- reaction IrCp(CO)2(g) + 2 Al(CH3)3(g) → IrAl(s) + Al(CH3)2Cp(g) + C2H4(g) + 2 CO(g) + 2 CH4(g): optB88-vdW//rev-vdW-DF2 (remark: this method missed its lab check, putting depositions too far uphill) reaction energy (electronic) -1.24 eV, ΔG_rxn (200 °C, each gas at 1 bar) -2.83 eV, ΔG_rxn (300 °C, each gas at 1 bar) -3.15 eV, ΔG_rxn (400 °C, each gas at 1 bar) -3.45 eV
- reaction 2 AlH3(N(CH3)3)(g) + MoI4(g) → Mo(s) + 2 AlHI2(g) + 2 N(CH3)3(g) + 2 H2(g): optB88-vdW//rev-vdW-DF2 (remark: this method missed its lab check, putting depositions too far uphill) reaction energy (electronic) -1.55 eV, ΔG_rxn (200 °C, each gas at 1 bar) -3.61 eV, ΔG_rxn (300 °C, each gas at 1 bar) -4.00 eV, ΔG_rxn (400 °C, each gas at 1 bar) -4.39 eV
- reaction Ru(PF3)5(g) + 15/2 CH3OH(g) → Ru(s) + 15/2 CO(g) + 5 PH3(g) + 15 HF(g): r²SCAN+rVV10//rev-vdW-DF2 (remark: this method missed its lab check, putting depositions too far uphill) reaction energy (electronic) 23.94 eV, ΔG_rxn (200 °C, each gas at 1 bar) 8.32 eV, ΔG_rxn (300 °C, each gas at 1 bar) 5.56 eV, ΔG_rxn (400 °C, each gas at 1 bar) 2.80 eV
- reaction 8 Al(CH3CH(CH2)CH3)3(g) + RuCl2(CO)3(g) → RuAl6(s) + 2 AlCl(g) + 12 CH3CH(CH3)CH3(g) + 12 CH3C(CH2)CH3(g) + 3 CO(g): RPBE//rev-vdW-DF2 (remark: this method missed its lab check, putting depositions too far uphill) reaction energy (electronic) -4.16 eV, ΔG_rxn (200 °C, each gas at 1 bar) -19.26 eV, ΔG_rxn (300 °C, each gas at 1 bar) -22.21 eV, ΔG_rxn (400 °C, each gas at 1 bar) -25.11 eV